{"formula": "La2AgCu3As4", "sg": "P-4m2", "case": "neutral La vacancy, 30-atom cell, from the pure elements", "xc": "r²SCAN+D3(BJ)-ATM", "remark": "doubtful: it includes the strain energy of another functional's geometry", "formation enthalpy [eV]": 4.10}
{"formula": "TaIr2", "sg": "Cmmm", "case": "(010) surface, 12.0 Å film", "xc": "r2SCAN meta-GGA", "electronic DOS in a window of about ±0.2 eV centered on the Fermi energy [states/eV per atom]": 0.595}
{"formula": "PbTa2K3O9", "sg": "P-3m1", "case": "Rb replacing K (site 1 of 2), 1 in 6", "xc": "DFT (PBEsol)", "substitutional energy [eV]": 0.30}
{"formula": "lithium platinate", "sg": "#12", "case": "(010) slab, slab thickness = 13.5 Å", "xc": "r2SCAN meta-GGA", "mean nearest-neighbor separation [angstrom]": 2.005, "film thickness measured between the outermost atomic centers [angstrom]": 12.34, "shortest interatomic contact [angstrom]": 1.847}
{"formula": "platinum(II) sulfide", "sg": "#131", "case": "substitutional lutetium on the platinum site (Lu_Pt), 1 out of 16", "experiment": "undoped PtS (P42/mmc): band gap 0.64 eV (thermal gap)", "xc": "r²SCAN-L", "theoretical maximum gap around the Fermi energy [eV]": 0.573, "theoretical ε(lowest unoccupied) − ε(highest occupied) [eV]": 0.000}
{"formula": "Y2AgAl8", "sg": "#123", "case": "neutral vacant yttrium site (Va_Y), 33 atoms/cell", "xc": "mBEEF", "electronic DOS in a window of about ±0.4 eV centered on the Fermi energy [states/eV per atom]": 0.312}
{"formula": "MgS2", "sg": "#205", "case": "(110) slab, slab thickness = 8.6 Å", "xc": "PBEsol+D3", "electron affinity χ [eV]": 3.32}
{"formula": "LaCoPoO6", "sg": "#149", "case": "(11-20) slab, slab thickness = 10.4 Å", "xc": "HISS", "electron affinity χ [eV]": 5.32}
{"formula": "Ti4InGeN2", "sg": "P-6m2", "xc": "DFT-LDA", "remark": "doubtful: it includes the strain energy of another functional's geometry", "formation energy per atom [eV per atom]": -1.45}
{"formula": "V3Ga2", "sg": "#127", "case": "(100) slab, slab thickness = 9.8 Å", "xc": "HISS", "work function φ [eV]": 4.36}
{"formula": "ScBi3Se6", "sg": "#11", "xc": "PET-OMAD-S (machine-learned potential)", "bulk modulus B [GPa]": 38}
{"formula": "In7GaP6As2", "sg": "#6", "case": "neutral arsenic on the phosphorus site (As_P) (site 1 of 6), relative to the pure elements, supercell of 32 atoms", "xc": "GAM", "remark": "doubtful: it includes the strain energy of another functional's geometry", "formation enthalpy [eV]": 0.18}
{"formula": "Sc3FeSi3", "sg": "C2/m", "case": "Ta substituting for Sc (10-fold site), 1 in 18", "xc": "HISS", "electronic DOS in a window of about ±0.4 eV centered on the Fermi energy [states/eV per atom]": 0.352}
{"formula": "BaCaLaNbO6", "sg": "#8", "xc": "r2SCAN meta-GGA", "atomic volume [Å³/atom]": 15.2}
{"formula": "Nb6WZn", "sg": "#139", "case": "neutral tungsten on the zinc site (W_Zn), relative to the pure elements, supercell of 32 atoms", "xc": "DFT (PBEsol)", "formation enthalpy [eV]": -0.71}
{"formula": "Pd6Al5", "sg": "#71", "case": "(001) slab, slab thickness = 6.4 Å", "xc": "r2SCAN meta-GGA", "mean nearest-neighbor separation [angstrom]": 2.560, "film thickness measured between the outermost atomic centers [angstrom]": 4.425, "shortest interatomic contact [angstrom]": 2.497}